We ran HSE06-D3(BJ)//r2SCAN+rVV10 on the reaction O-H* + Hf(NMe2)4 → O-Hf(NMe2)3* + HNMe2 (Hf(NMe2)4 = tetrakis(dimethylamido)hafnium) at a full inhibitor layer of dichlorodimethylsilane (bound by SiMe2Cl2 + H* → SiC2H6Cl* + HCl; 3.3 per nm²) on amorphous HfO2 with 6.7 OH per nm² (1.19 nm² cell) (remark: not checked against measurements; one patch of a glass that a learned potential made) and found that its transition-state energy (relative to the separated reactants) is 1.79 eV, its activation barrier (from the adsorbed state) is 2.58 eV and its shift of the transition-state energy by the inhibitor (inhibited less uninhibited surface, each at its best site) is 3.85 eV.